DFT results

1. Sr2Y2CuAgSeSTe4 (Amm2), 1:1 superlattice: PBEsol electron effective mass m* 0.52 m0
2. hafnium iridium silicide (HfIrSi) (Pnma): vdW-DF3-opt2 electronic density of states near the Fermi level (within about 0.4 eV) 0.516 states/eV per atom
3. Cs2Al2BiAsH2 (P3m1), 2:2 superlattice: HSE06 calculated band gap 0.44 eV
4. Nb2Mo4Co3Ru3 intermetallic (Pmm2), 2:2 superlattice: MACE-MPA-0 (machine-learned potential) formation energy per atom 0.16 eV per atom
5. LaAlTeSe (Pm), 1:1 superlattice: r2SCAN average Te nearest-neighbor distance 2.669 Å, average Se nearest-neighbor distance 2.578 Å
6. La2CoPdGe4Si2 (P4mm), 1:1 superlattice: PBEsol volume 18.3 Å3/atom
7. CsKCAs2 (Cm), 1 + 1 superlattice: PBEsol maximum zone-centre phonon frequency ω_max of the modelled cell 1103 cm-1
8. Sr2Ag2Bi2Se3S3 (Pm), 1:1 superlattice: HSE06 volume 26.3 Å3/atom
9. CaRu2Ni3 intermetallic (P6/mmm): r2SCAN volume 15.0 Å3/atom
10. scandium hafnium phosphide (ScHf2P) (Cmcm): SevenNet-l3i5 (machine-learned potential) Voigt–Reuss–Hill shear modulus 36.58 GPa, E_Hill 99.00 GPa, maximum zone-centre phonon frequency ω_max of the modelled cell 307.9 cm-1, νH 0.353, longitudinal sound velocity vl (polycrystalline) 4.199 km s⁻¹, isotropic aggregate VS 2.000 km s⁻¹
11. gold indium bismuth antimonide (Au3InBiSb) (Cmme), 2:2 superlattice: r2SCAN formation energy per atom -0.07 eV per atom
12. LaYFe2C4 (P1), 1 + 1 superlattice: SevenNet-0 (machine-learned potential) incompressibility 151 GPa
13. Y4CdPdAg2 intermetallic (P4/nmm), 2:2 superlattice: r2SCAN volume 23.7 Å3/atom
14. Zn2STe (I-42d): HSE06 D_calc 5.006 g/cm3, mean nearest-neighbor separation 2.442 Å, a-axis lattice constant 5.784 Å, cell length c 11.52 Å, average distance between Te and its 4 nearest neighbours 2.640 Å
15. Gd2VAsO8 (I-4m2), 1 + 1 superlattice: PBEsol calculated band gap 3.42 eV
16. Rh3Pt intermetallic (I4/mmm): rSCAN (remark: doubtful: it includes the strain energy of another functional's geometry) formation energy per atom -0.02 eV per atom